| Compound | Symmetry | Functional | Plasma energy [eV] | RMS Fermi velocity [×10⁵ m/s] | λ × ρ0 [×10⁻¹⁶ Ω m²] | ħω_p,min [eV] | Largest principal value of ωp [eV] | Resistivity–mean free path product along the best axis [×10⁻¹⁶ Ω m²] |
|---|---|---|---|---|---|---|---|---|
| Na3NpZr2S6 | C2/m | r2SCAN meta-GGA | 2.03 | 3.06 | 38.8 | 0.94 | 2.66 | 23.6 |